DFT results

With HSE06-D3(BJ)//r2SCAN+rVV10, we obtain for the reaction Al* + 3 F* + HCl(g) → AlF2Cl(g) + HF(g) at the added Al atom (originally bonded to 5 F) on α-AlF3(01-12) with a single AlF3 ad-unit (1.92 nm² cell) (remark: r2SCAN+rVV10 missed its lab check on which materials etch) a ΔE_rxn per atom removed (overall reaction) of 3.35 eV. Calculations on the etch reaction InF3(s) + 3 HI(g) → InI3(g) + 3 HF(g) of InF3(s) in R-3c with rev-vdW-DF2//r2SCAN+rVV10 (remark: only r2SCAN+rVV10 has a lab check's verdict) yield a ΔE_rxn per atom removed (overall reaction) of 0.17 eV. Calculations on the reaction Hf* + 4 F* + HI(g) → Hf vacancy + HfF3I(g) + HF(g) at a top Hf atom (originally bonded to 5 F and 1 O) on amorphous HfO2 (6.7 F nm⁻²) (1.19 nm² cell) with rev-vdW-DF2//r2SCAN+rVV10 (remark: r2SCAN+rVV10 missed its lab check on which materials etch; one patch of a glass that a learned potential made; the surface is metastable, as it has a lower form) yield a ΔE_rxn per atom removed (overall reaction) of 3.77 eV. With RPBE//r2SCAN+rVV10, we obtain for the reaction Al* + 3 F* + CH3COOH(g) → Al vacancy + AlF2(CH3COO)(g) + HF(g) at a top Al atom (originally bonded to 3 O and 3 F) on fluorinated α-Al2O3(0001), with 15.3 F per nm² (1.37 nm² cell) (remark: r2SCAN+rVV10 missed its lab check on which materials etch) a ΔE_rxn per atom removed (overall reaction) of 2.14 eV. With RPBE//r2SCAN+rVV10, we obtain for the reaction Zr* + 4 F* + 4 CH3OH(g) → Zr vacancy + Zr(OCH3)4(g) + 4 HF(g) at a top Zr atom (originally bonded to 6 F) on β-ZrF4 (100) facet (1.54 nm² cell) (remark: r2SCAN+rVV10 missed its lab check on which materials etch) a ΔE_rxn per atom removed (overall reaction) of 2.78 eV. Calculations on the reaction Hf* + 4 F* + 3 Hacac(g) → Hf vacancy + HfF(acac)3(g) + 3 HF(g) at a top Hf atom (originally bonded to 6 F) on amorphous form of HfF4 (1.39 nm² cell) with RPBE//r2SCAN+rVV10 (remark: r2SCAN+rVV10 missed its lab check on which materials etch; one site of one small amorphous model) yield a ΔE_rxn per atom removed (overall reaction) of 1.69 eV. Calculations on the reaction In* + 3 F* + Hhfac(g) → In vacancy + InF2(hfac)(g) + HF(g) at a top In atom (originally bonded to 3 O and 3 F) on fluorinated (111)-oriented slab of bixbyite In2O3 with 3.4 × 10¹⁴ fluorine atoms per cm² (1.78 nm² cell) with r2SCAN+rVV10 (remark: this method missed its lab check on which materials etch) yield a ΔE_rxn per atom removed (overall reaction) of 5.84 eV. With RPBE//r2SCAN+rVV10, we obtain for the reaction Ga* + 3 F* + 2 PEt3(g) → Ga vacancy + GaF3(PEt3)2(g) at a top Ga atom (originally bonded to 3 F and 2 O) on fluorinated β-Ga2O3(010) with 11.6 F/nm² (1.37 nm² cell) (remark: not checked against measurements; the surface is metastable, as it has a lower form) a ΔE_rxn per atom removed (overall reaction) of 0.53 eV. With RPBE//r2SCAN+rVV10, we obtain for the reaction Mg* + 2 F* + 2 pyridine(g) → Mg vacancy + MgF2(py)2(g) (py = pyridine) at a top Mg atom (originally bonded to 5 F) on (110) facet of MgF2 (1.58 nm² cell) (remark: not checked against measurements) a ΔE_rxn per atom removed (overall reaction) of 2.46 eV. With r2SCAN+rVV10, we obtain for the etch reaction Rh(s) + 2 HCl(g) + 2 PMe3(g) → RhCl2(PMe3)2(g) + H2(g) of bulk rhodium in Fm-3m a ΔE_rxn per atom removed (overall reaction) of -1.77 eV. Calculations on the reaction Ni* + 2 Cl* + HBr(g) → Ni vacancy + NiClBr(g) + HCl(g) at a top Ni atom (originally bonded to 5 Cl) on (10-14) facet of NiCl2 (1.44 nm² cell) with r2SCAN+rVV10 (remark: this method missed its lab check on which materials etch) yield a ΔE_rxn per atom removed (overall reaction) of 3.27 eV. With rev-vdW-DF2//r2SCAN+rVV10, we obtain for the reaction Zr* + 4 F* + 2 CO(g) → Zr vacancy + ZrF4(CO)2(g) at a top Zr atom (originally bonded to 6 F) on β-ZrF4 (-111) facet (1.80 nm² cell) (remark: not checked against measurements) a ΔE_rxn per atom removed (overall reaction) of 1.54 eV. With RPBE//r2SCAN+rVV10, we obtain for the etch reaction ZnO(s) + 2 HCl(g) + 2 N2H4(g) → ZnCl2(N2H4)2(g) + H2O(g) of bulk ZnO in P63mc (remark: only r2SCAN+rVV10 has a lab check's verdict; the last uptake includes an O atom's return to its site) a ΔE_rxn per atom removed (overall reaction) of -2.08 eV. Calculations on the reaction Zn* + 2 Cl* + N2H4(g) → Zn vacancy + ZnCl2(N2H4)(g) at a top Zn atom (originally bonded to 4 Cl) on δ-ZnCl2(100) (1.82 nm² cell) with r2SCAN+rVV10 (remark: not checked against measurements) yield a ΔE_rxn per atom removed (overall reaction) of 1.49 eV. With r2SCAN+rVV10, we obtain for the reaction Y* + 3 F* + HCOOH(g) → Y vacancy + YF2(HCOO)(g) + HF(g) at a top Y atom (originally bonded to 3 O and 3 F) on fluorinated (111)-oriented slab of bixbyite Y2O3 with 3.1 × 10¹⁴ fluorine atoms per cm² (1.94 nm² cell) (remark: this method missed its lab check on which materials etch) a ΔE_rxn per atom removed (overall reaction) of 8.33 eV. Calculations on the etch reaction BaF2(s) + 2 PEt3(g) → BaF2(PEt3)2(g) of BaF2(s) in Fm-3m with rev-vdW-DF2//r2SCAN+rVV10 (remark: only r2SCAN+rVV10 has a lab check's verdict) yield a ΔE_rxn per atom removed (overall reaction) of 2.51 eV. With RPBE//r2SCAN+rVV10, we obtain for the reaction Mo* + 3 Hacac(g) → Mo(acac)3(g) + 1.5 H2(g) at the added Mo atom (originally bonded to 4 Mo) on Mo(110) with an adatom (1.75 nm² cell) (remark: not checked against measurements) a ΔE_rxn per atom removed (overall reaction) of -0.82 eV. Calculations on the reaction La* + 3 F* + 2 H(Me2amd)(g) → La vacancy + LaF(Me2amd)2(g) + 2 HF(g) (Me2amd = N,N'-dimethylacetamidinate) at a top La atom (originally bonded to 9 F) on (0001) facet of LaF3 (1.33 nm² cell) with RPBE//r2SCAN+rVV10 (remark: r2SCAN+rVV10 missed its lab check on which materials etch) yield a ΔE_rxn per atom removed (overall reaction) of 4.41 eV. With ωB97M-V//r2SCAN+rVV10, we obtain for the etch reaction SnF4(s) + PMe3(g) → SnF4(PMe3)(g) of SnF4(s) in I4/mmm (remark: only r2SCAN+rVV10 has a lab check's verdict) a ΔE_rxn per atom removed (overall reaction) of 0.55 eV. Calculations on the etch reaction LaCl3(s) + 2 CH4(g) → LaCl(CH3)2(g) + 2 HCl(g) of bulk LaCl3 in P63/m with r2SCAN+rVV10 yield a ΔE_rxn per atom removed (overall reaction) of 9.07 eV. Calculations on the reaction Zn* + 2 F* + 2 SiBr4(g) → Zn vacancy + ZnBr2(g) + 2 SiFBr3(g) at a top Zn atom (originally bonded to 5 F) on (110) facet of ZnF2 (1.65 nm² cell) with ωB97M-V//r2SCAN+rVV10 (remark: r2SCAN+rVV10 missed its lab check on which materials etch) yield a ΔE_rxn per atom removed (overall reaction) of 1.08 eV. Calculations on the etch reaction MnCl2(s) + 2 PMe3(g) → MnCl2(PMe3)2(g) of bulk MnCl2 in R-3m with ωB97M-V//r2SCAN+rVV10 (remark: only r2SCAN+rVV10 has a lab check's verdict) yield a ΔE_rxn per atom removed (overall reaction) of 0.34 eV. With ωB97M-V//r2SCAN+rVV10, we obtain for the etch reaction MgCl2(s) + CO(g) → MgCl2(CO)(g) of MgCl2(s) in R-3m (remark: only r2SCAN+rVV10 has a lab check's verdict) a ΔE_rxn per atom removed (overall reaction) of 2.31 eV. With ωB97M-V//r2SCAN+rVV10, we obtain for the reaction Sn* + 4 F* + CH4(g) → Sn vacancy + SnF3(CH3)(g) + HF(g) at a top Sn atom (originally bonded to 5 O and 1 F) on fluorinated rutile SnO2(110) surface with F coverage of 9.3 nm⁻² (1.29 nm² cell) (remark: r2SCAN+rVV10 missed its lab check on which materials etch; sensitive to the slab's thickness) a ΔE_rxn per atom removed (overall reaction) of 6.19 eV.